Computed values

| Formula | Method | Remark | Result |
|---|---|---|---|
| cubic CaF2(111) grown on tetragonal Sr2TiO4(001) | r2SCAN+rVV10 | - | work per unit area to separate the interface into two free surfaces 0.462 J/m²; shortest nearest-neighbour distance across the interface 2.46 Å; interface dipole Δ 0.874 eV |
| cubic YPt3(100) grown on rock-salt MgO(100) | r2SCAN+rVV10 | this method failed a lab check: work of separation | work per unit area to separate the interface into two free surfaces 1.40 J/m² |
| Fm-3m NaBr(100) on P63mc InN(11-20) | r2SCAN+rVV10 | - | work per unit area to separate the interface into two free surfaces 1.00 J/m²; shortest nearest-neighbour distance across the interface 2.35 Å; interface dipole Δ -0.965 eV |
| hexagonal WN(0001) grown on fcc Cu(111), fit 2 | r2SCAN+rVV10 | - | work per unit area to separate the interface into two free surfaces 4.71 J/m²; shortest nearest-neighbour distance across the interface 2.46 Å; contact potential difference Φ(film) − Φ(substrate) 0.348 eV |
| P4/nmm BiOBr(001) on P-3m1 Sm2O2S(01-11) | r2SCAN+rVV10 | - | work per unit area to separate the interface into two free surfaces 0.370 J/m²; shortest nearest-neighbour distance across the interface 3.22 Å; interface dipole Δ -0.369 eV |
| hexagonal GaN(11-20) grown on tetragonal Si3Ge(112) [diamond structure (110)] | r2SCAN+rVV10 | - | work per unit area to separate the interface into two free surfaces 2.41 J/m²; shortest nearest-neighbour distance across the interface 1.78 Å; interface dipole Δ -0.494 eV |
| cubic InAs(100) grown on orthorhombic MoO3(100) | r2SCAN+rVV10 | - | work per unit area to separate the interface into two free surfaces 0.323 J/m²; shortest nearest-neighbour distance across the interface 2.39 Å; interface dipole Δ -1.85 eV |
| cubic TmMg(110) grown on tetragonal ZnF2(110) | r2SCAN+rVV10 | this method failed a lab check: work of separation | work per unit area to separate the interface into two free surfaces 3.00 J/m² |